Simulation summary

When MnGeS₃ in No. 20 is calculated with r2SCAN+rVV10, the largest site-resolved magnetic moment is 4.09 Bohr magnetons, the saturation magnetic polarisation Js is 0.00 T and the magnetic energy difference ΔE = E_other − EFM (lowest-energy other order) is -108 meV per magnetic atom.